| Compound | Space group | System | experimental value | Theory | Remark | Result |
|---|---|---|---|---|---|---|
| Ir6CoGa5 (001) surface | Immm | 19.1 Å thick film | - | MACE-MPA-0 (machine-learned potential) | - | γ_surf 1.26 J m⁻² |
| PdCoO2 delafossite | - | Nb-for-Co substitution (NbCo), 1/7 substitution | - | HSE06 | - | substitution energy -1.52 eV |
| aluminum arsenate (AlAsO4) | Cmmm | (100) surface plane, 12.0 Å thick film | - | r2SCAN+rVV10 | - | γ_surf 2.79 J m⁻² |
| AlN | Fm-3m | Mn substituting for Al, 1 in 16 | undoped AlN (P63mc): band gap = 6.02 eV | r²SCAN | - | calculated widest DOS gap near the Fermi level E_F 1.600 eV; calculated electronic gap between occupied and empty levels 0.000 eV |
| Hf6RuIn2 | P-62m | Ag-for-In substitution (AgIn), 1/6 substitution | - | BEEF-vdW | - | substitution energy 0.92 eV |
| CdHg2Zn2S5 (11-20) surface | R3m | 8.0 Å thick film | - | PBEsol+D3(BJ) | - | electron affinity 4.27 eV |
| Zr4ZnGa | P4/mcc | - | - | HSE06 | doubtful: it includes the strain energy of another functional's geometry | formation energy from the elements -0.32 eV atom⁻¹ |
| Co2Ni3Al2 (001) surface | C2/m | 11.2 Å thick film | - | PBEsol | - | E_vac − E_F 4.29 eV |